Computed values

Within r2SCAN ΔSCF, an In atom (neighbours O at 2.08, 2.14, 2.26, 2.29 and 2.32 Å; H at 1.85 Å; nearest metal In at 3.04 Å; 1.85 Å from the defect) at an O vacancy holding one H (charge -1; as H on metal; the missing O was bonded to 4 In; nearest metals In at 1.9 Å, In at 2.2 Å, In at 2.4 Å, In at 2.4 Å and In at 3.4 Å) in amorphous In₂O₃ (remark: not checked against measurements; a learned potential made the glass; it may ionize in a larger cell; metals trap two of the electrons, and in HSE06 such forms are almost never as stable as charge +1; includes a lasting rearrangement of the glass; without the cell's charged background, about 0.2 eV higher per unit of positive charge) is found to have a XPS chemical shift ΔEb of the In 3d level relative to its mean in the defect-free film of -0.26 eV.
An In atom (with a share of the trapped electrons; neighbours O at 2.08, 2.22, 2.36 and 2.56 Å; nearest metal Zn at 3.11 Å; 2.16 Å from the defect) at interstitial H (charge -1; as a hydroxyl; nearest metals In at 2.2 Å, In at 2.5 Å, Zn at 2.5 Å, In at 2.9 Å and Zn at 3.2 Å) in non-crystalline In-Zn oxide of metal composition In:Zn = 2:1 was studied in LAK ΔSCF on r2SCAN geometries (remark: not checked against measurements; a learned potential made the glass; it may ionize in a larger cell; metals trap two of the electrons, and in HSE06 such forms are almost never as stable as charge +1; without the cell's charged background, about 0.2 eV higher per unit of positive charge), where its XPS chemical shift ΔEb of the In 3d level relative to its mean in the defect-free film equals -0.71 eV.
N on P's site next to O on P's site in zinc-blende InP (F-43m) (charge -1, atom: In with 1 N at 2.34 Å, 2 P at 2.73 Å and 1 O at 2.91 Å, 2.3 Å from the defect) was studied in r2SCAN ΔSCF (remark: such values missed their lab check, which had only other elements; one k-point can split like atoms by about 0.3 eV), where its ΔEB(In 3d) relative to the perfect crystal equals -0.92 eV, its initial-state In 3d binding-energy shift with respect to the pristine crystal equals -0.76 eV and its core-hole screening component of the indium 3d XPS chemical shift vs. the defect-free crystal equals -0.16 eV.
Within LAK ΔSCF on r2SCAN geometries, an In atom (neighbours O at 2.14, 2.14, 2.14, 2.26, 2.33 and 2.45 Å; nearest metal Zn at 3.06 Å; 2.08 Å from the defect) at an O vacancy (charge +2; the missing O was bonded to 2 In and 2 Zn; nearest metals In at 2.1 Å, Zn at 2.4 Å, In at 2.5 Å, Zn at 2.7 Å and Zn at 2.9 Å) in amorphous In-Ga-Zn oxide (In:Ga:Zn = 5:1:3) (remark: not checked against measurements; a learned potential made the glass; includes a lasting rearrangement of the glass; without the cell's charged background, about 0.2 eV higher per unit of positive charge) is found to have a XPS chemical shift ΔEb of the In 3d level relative to its mean in the defect-free film of 0.30 eV.